DFT results

Formula & System & Theory & Remark & Result \\
\hline
hydroxylated α-cristobalite SiO$_{2}$(101) with 4.9 single silanols per nm² & reaction O-Hf(NEt2)3* → O-HfH(NEt2)2* + EtN=CHMe (β-hydride elimination; following O-H* + Hf(NEt2)4 → O-Hf(NEt2)3* + HNEt2; the grafted Hf is bonded to one O and one OH of the surface), 1.63 nm² supercell & ωB97M-V//r2SCAN+rVV10 & not checked against measurements & barrier height 2.02 eV \\
H/Si(100)-(2×1) at one H per dimer atom & reaction Si-H* + Mo(C6H6)2 → Si-Mo(C6H6)(C6H6·H)*, surface cell area 1.18 nm² & optB88-vdW//r2SCAN+rVV10 & r2SCAN+rVV10 missed its lab check on barriers; a lower path may exist & activation barrier relative to the adsorbed state 2.12 eV \\